At the r2SCAN+U level, CaY3Ti4O12 (space group P1) shows an effective mass of electrons of 3.00 m_0.

At the r2SCAN+rVV10 level, YHBrCl (space group No. 187) shows an effective mass of electrons of 2.00 m_0.

At the r2SCAN+rVV10 level, RbMg4As2P (space group P4/mmm) shows an effective mass of electrons of 0.39 m_0.

At the r2SCAN level, Ag3RuI2F6 (space group No. 12) shows an effective mass of electrons of 28.00 m_0.

At the r2SCAN+rVV10 level, CuC3NH4I (space group No. 2) shows an effective mass of electrons of 4.30 m_0.

According to r2SCAN+rVV10, Sr2HgAsP (space group No. 36) has an effective mass of electrons of 0.15 m_0.

At the r2SCAN level, BaSi7N10 (space group No. 7) shows an effective mass of electrons of 0.77 m_0.

At the r2SCAN level, GdSb2O4Cl (space group No. 123) shows an effective mass of electrons of 0.30 m_0.

According to r2SCAN, ZnAlF5 (space group No. 15) has an effective mass of electrons of 0.57 m_0.

At the r2SCAN level, Sr2Bi4Ti5O18 (space group No. 1) shows an effective mass of electrons of 1.20 m_0.

At the r2SCAN+rVV10 level, Y3GaSe6 (space group Cmc21) shows an effective mass of electrons of 0.78 m_0.

At the r2SCAN+U level, Li3MnAl2O6 (space group P-1) shows an effective mass of electrons of 3.90 m_0.